Q: What does r2SCAN give for the (010) surface of SnZnO₂ (Pm) (15.3 Å thick layer)?
A: The average distance from each atom to its closest neighbor is 1.995 Å, the vertical distance between the film's topmost and bottommost nuclei is 13.74 Å and the smallest interatomic separation is 1.883 Å.

Q: What does PBEsol give for a substitutional Bi impurity at the In site (BiIn) (4-fold site) in In₃S₄ (I4₁/amd) (site fraction 1/12)?
A: The substitutional energy is 0.9 eV.

Task: estimate the PBEsol result for the (110) surface of IrCoAl₂ (P4/mmm) (10.3 Å thick layer).
Answer: work function φ 5.0 eV

Task: estimate the optB86b-vdW result for the (010) surface of plutonium (Fddd) (12.4 Å thick layer).
Answer: work function φ 3.4 eV

Q: What does r2SCAN give for Bi₄SiGeO₁₀ (Cm)?
A: The hole effective mass (harmonic mean over directions) is 1.427 m_0, the median energy of optical transitions is 7.413 eV and the mixing enthalpy with respect to Cmc21 Bi₂SiO₅ and Cmc21 Bi₂GeO₅ is 3.134 meV atom⁻¹.

Q: What does r2SCAN give for Ga substituting for Zn (site 1 of 5) in MgZn5SSe5 (Cm) (1 in 15)?
A: The lattice parameter along the a axis is 17.54 Å, the unit cell dimension b is 4.023 Å, the lattice constant c is 8.050 Å, the average distance from the impurity site to the 4 nearest atoms is 2.560 Å and the relative variation of the volume per atom is 1.272 %.

Task: estimate the MACE-MPA-0 (machine-learned potential) result for MnCo3Fe6Ni6 (I4mm).
Answer: ΔH_f 0.0 eV per atom

Q: What does PBEsol give for LaPd₂GaGe (P4/nmm)?
A: The compression modulus is 118 GPa.

As measured, undoped ZnSnSb2 (chalcopyrite, I-42d) has a band gap of 0.4 eV.
Task: estimate the r2SCAN result for a substitutional vanadium impurity at the Sn site in chalcopyrite-type zinc tin antimonide (10% V doping) (remark: doubtful: the moment doesn't fit the electron count, so bands are partly filled on this k-mesh).
Answer: calculated largest gap near E_F 0.470 eV and calculated energy separation between the highest filled and lowest empty states 0.000 eV

Task: estimate the r2SCAN+SOC result for neutral Pd on the Ca site (PdCa) in Ca₂Pd₂Si (Fdd2) (30 atoms per supercell).
Answer: electronic density of states near the Fermi level (within about 0.4 eV) 0.323 states/eV per atom

Q: What does r2SCAN give for the (110) surface of Hf2Au3Cu (P4mm) (4.9 Å film)?
A: The average distance from each atom to its closest neighbor is 2.766 Å, the vertical distance between the film's topmost and bottommost nuclei is 2.660 Å and the smallest interatomic separation is 2.698 Å.

Q: What does r2SCAN give for a neutral missing Cr atom (VCr) in Cr₄ZnGaS₈ (I4̄m2) (28 atoms per supercell)?
A: The electronic density of states near the Fermi level (within about 0.4 eV) is 0.111 states/eV per atom, the spin polarization ratio near the Fermi energy is 90.70 %, the net spin magnetisation per cell is 19.99 μB and the largest on-site spin moment is 2.891 μB.

Q: What does HSEsol give for the (100) surface of Hf₅CN₄ (C2/m) (9.2 Å thick layer) (remark: doubtful: it includes the strain energy of another functional's geometry)?
A: The surface formation energy is 2.8 J m⁻².

Task: estimate the PBEsol result for the (11-20) surface of YAgOSe (R-3m) (5.9 Å film) (remark: doubtful: the cells may differ in a second way, such as a distortion that only some of them made, so their differences needn't come from the stated change).
Answer: surface formation energy 0.7 J m⁻²

Q: What does HSE06 give for the (101̄0) surface of Nb₂W₄Mo₃ (P3̄m1) (7.8 Å thick layer) (remark: doubtful: it includes the strain energy of another functional's geometry)?
A: The surface formation energy is 3.5 J m⁻².

Task: estimate the PBEsol result for the (001) surface of Rb₂CdO₂ (Pbcn) (12.6 Å thick layer).
Answer: EA 1.7 eV

Q: What does BEEF-vdW give for Nb₄Pd₉Pt₃ (Cm)?
A: The calculated E_g is 0.0 eV.

Q: What does r2SCAN give for the (100) surface of MnCoSn₄ (I422) (12.9 Å thick layer)?
A: The calculated E_g is 0.0 eV.

Task: estimate the HISS+SOC result for the (110) surface of MgTaPt₂ (P4/mmm) (8.1 Å thick layer).
Answer: calculated E_g 0.0 eV

Task: estimate the r2SCAN result for the (110) surface of Ba4Mg5Y (P4/mmm) (5.8 Å film).
Answer: average distance from each atom to its closest neighbor 3.383 Å, vertical distance between the film's topmost and bottommost nuclei 3.624 Å and smallest interatomic separation 3.062 Å

Q: What does HSE06 give for a substitutional Au impurity at the Cu site (AuCu) (5-fold site) in Sr₂MnCu₃As₄ (P4̄m2) (16.7% Au doping) (remark: not the ground state)?
A: The electronic density of states near the Fermi level (within about 0.4 eV) is 0.112 states/eV per atom, the spin polarization ratio near the Fermi energy is 12.30 %, the net spin magnetisation per cell is 9.874 μB and the largest on-site spin moment is 4.445 μB.

Task: estimate the LDA result for the (100) surface of YHfSb (P4/nmm) (8.5 Å thick layer).
Answer: electronic density of states near the Fermi level (within about 0.2 eV) 1.217 states/eV per atom

Task: estimate the r2SCAN result for a neutral missing Al atom (VAl) (site 3 of 3) in Mn₂Al₃Si₂ (Cm) (35 atoms per supercell).
Answer: electronic density of states near the Fermi level (within about 0.4 eV) 0.427 states/eV per atom, spin polarization ratio near the Fermi energy -10.49 %, net spin magnetisation per cell 4.062 μB and largest on-site spin moment 2.818 μB

Q: What does r2SCAN+rVV10 give for SnPtO₄ (I4₁md)?
A: The atomic volume is 11 Å³/atom.